Simulation summary

With mBEEF, we obtain for CrSb3SeS7 in R3m (remark: doubtful: it includes the strain energy of another functional's geometry) a CrSb3S8–CrSb3Se8 mixing energy (R-3m endmembers as reference) of -0.576 meV per atom.